DFT results

B3LYP-D4/C-PCM with no outer waters gives [Fe(NH$_3$)$_3$(H$_2$O)$_3$]³⁺ dissolved in water (octahedral sextet, five unpaired electrons) a highest harmonic wavenumber of 3796 cm-1.

B3LYP-D4/C-PCM with no outer waters predicts that [GeCl$_4$(OH)$_2$]²⁻(aq) (S = 0 state in an octahedral environment) has a highest harmonic wavenumber of 3754 cm-1.

B3LYP-D4/C-PCM with no outer waters gives the monoanion [CrO$_3$(OH)]⁻ in water solution (tetrahedral geometry, singlet state) a highest harmonic wavenumber of 3746 cm-1.

B3LYP-D4/C-PCM with no outer waters gives [CuF(H$_2$O)$_2$] in water (T-shaped, singlet) a highest harmonic wavenumber of 3844 cm-1.

B3LYP-D4/C-PCM with no outer waters predicts that the monoanion [Zn(SO$_4$)(OH)(H$_2$O)$_4$]⁻ in water solution (octahedral, singlet, ligand bound by 1 sulfuryl O; ligand, in any protonation state: sulfate) has a highest harmonic wavenumber of 3836 cm-1.

B3LYP-D4/C-PCM with no outer waters predicts that the monoanion [Ga(HP$_2$O$_7$)(OH)(H$_2$O)$_3$]⁻ in water solution (octahedral, singlet, ligand bound by 2 phosphoryl O, protonated at phosphoryl O; ligand, in any protonation state: pyrophosphate) has a highest harmonic wavenumber of 3810 cm-1.

B3LYP-D4/C-PCM with no outer waters gives aqueous [Zn(C3H2O4)(OH)(H2O)3]⁻ (distorted trigonal bipyramidal, singlet, ligand bound by 1 carboxyl O; ligand, in any protonation state: malonate) a highest harmonic wavenumber of 3834 cm-1.

B3LYP-D4/C-PCM with no outer waters gives the monoanion [AsO(OH)$_2$]⁻ in water solution (trigonal-pyramidal coordination, total spin 0) a highest harmonic wavenumber of 3732 cm-1.

B3LYP-D4/C-PCM with no outer waters predicts that [Cu(H$_2$P$_2$O$_7$)(H$_2$O)$_5$] in water (octahedral, doublet, ligand bound by 1 phosphoryl O, protonated at phosphoryl O ×2; ligand, in any protonation state: pyrophosphate) has a highest harmonic wavenumber of 3840 cm-1.

B3LYP-D4/C-PCM with no outer waters gives the [Co(CH$_2$N$_5$)(H$_2$O)$_5$]⁺ cation in water (octahedral, quartet, ligand bound by 1 ring N; ligand, in any protonation state: 5-aminotetrazolate) a highest harmonic wavenumber of 3829 cm-1.

B3LYP-D4/C-PCM with no outer waters predicts that the [Ni(C$_4$H$_4$NO$_2$)(H$_2$O)$_5$]⁺ cation in water (octahedral, triplet, ligand bound by 1 amide N; ligand, in any protonation state: succinimidate) has a highest harmonic wavenumber of 3826 cm-1.

B3LYP-D4/C-PCM with no outer waters gives the [In(C$_7$H$_3$NO$_4$)(H$_2$O)$_4$]⁺ cation in water (pentagonal bipyramidal, singlet, ligand bound by 2 carboxyl O and 1 ring N; ligand, in any protonation state: dipicolinate) a highest harmonic wavenumber of 3805 cm-1.

B3LYP-D4/C-PCM with no outer waters predicts that the monoanion [SnF$_5$(H$_2$O)]⁻ in water solution (S = 0 state in an octahedral environment) has a highest harmonic wavenumber of 3780 cm-1.

B3LYP-D4/C-PCM with no outer waters predicts that [TiO(H$_3$SiO$_4$)$_2$(H$_2$O)$_3$] in water (distorted octahedral, singlet, ligand bound by 2 O, protonated at O ×6; ligand, in any protonation state: silicate) has a highest harmonic wavenumber of 3823 cm-1.

B3LYP-D4/C-PCM with no outer waters predicts that aqueous [GeCl4(OH)(H2O)]⁻ (octahedral, singlet) has a highest harmonic wavenumber of 3796 cm-1.

B3LYP-D4/C-PCM with no outer waters gives the [Cu(C$_3$H$_5$O$_3$)(H$_2$O)$_4$]⁺ cation in water (octahedral, doublet, ligand bound by 1 alcohol OH and 1 carboxyl O, protonated at coordinated alcohol O; ligand, in any protonation state: L-lactate) a highest harmonic wavenumber of 3843 cm-1.